DFT results

Q: What does r2SCAN ΔSCF on r2SCAN+rVV10 geometries give for a C atom (in C9H9O3Ru; bonded to 3 C and Ru) of the adsorbed product of the step Ru(dmbd)(CO)3 → C9H9O3Ru* + H* (Ru(dmbd)(CO)3 dissociates at a C-H bond of one of the diene's methyls; dmbd = 2,3-dimethylbutadiene) on bare Ru(0001) (coverage 0.99 per nm²) (remark: not checked against measurements; the product may have lower forms)?
A: The core-level C 1s binding-energy shift (relative to C bonded to 3 C and Ru in gaseous Ru(dmbd)(CO)3, after adding the adsorbate-free surface's work function) is -0.58 eV, the initial-state part of the C 1s shift (relative to C bonded to 3 C and Ru in gaseous Ru(dmbd)(CO)3, after adding the adsorbate-free surface's work function) is 1.73 eV and the final-state (screening) part of the C 1s shift (relative to C bonded to 3 C and Ru in gaseous Ru(dmbd)(CO)3, after adding the adsorbate-free surface's work function) is -2.31 eV.

Q: What does HSE06 (relaxed in HSE06) give for an O vacancy holding two H in amorphous In-Zn oxide (In:Zn = 1:3) (remark: a learned potential made the glass; not checked against measurements; in r2SCAN it would probably ionise first at some sites; a larger cell would probably lower r2SCAN's barrier at most sites)?
A: The standard deviation over sites of the lowest single-hop barrier (charge 0, from two H on metals to H2) is 0.41 eV.

Task: estimate the r2SCAN result for an O atom (bonded to 1 In, 1 Ga and 1 Zn; 3.28 Å from the defect) at an O vacancy holding one H (charge -1; as H on metal; the missing O was bonded to 1 In and 2 Zn; nearest metals Zn at 1.9 Å, In at 2.4 Å, Zn at 2.8 Å, Ga at 3.2 Å and Ga at 3.4 Å) in a-InGaZnO4 (low density, 5.24 g/cc) (remark: not checked against measurements; a learned potential made the glass; metals trap two of the electrons, and in HSE06 such forms are almost never as stable as charge +1; without the cell's charged background, about 0.2 eV higher per unit of positive charge; with the core hole its sign may differ).
Answer: initial-state O 1s binding-energy shift (relative to its element's mean in the defect-free film) 0.11 eV and initial-state O 1s binding-energy shift (relative to the same atom without the defect) 0.23 eV

Task: estimate the RPBE ΔSCF on r2SCAN+rVV10 geometries result for an N atom (bonded to 2 C and Sn; one of 2 alike) of intact adsorbed Sn(NMe2)4 on bare Rh(111) (coverage 1.01 per nm²) (remark: not checked against measurements; partly dissociated, with a bond stretched by over 18%; at best metastable, as a reacted form is lower).
Answer: core-level N 1s binding-energy shift (relative to N bonded to 2 C and Sn in gaseous Sn(NMe2)4, after adding the adsorbate-free surface's work function) -1.17 eV